N12 gives La9CoNi2Bi3 (space group P-3m1) (remark: doubtful: it includes the strain energy of another functional's geometry) an energy of mixing from La3CoBi and La3NiBi in the Pm-3m structure of 0.950 meV/atom.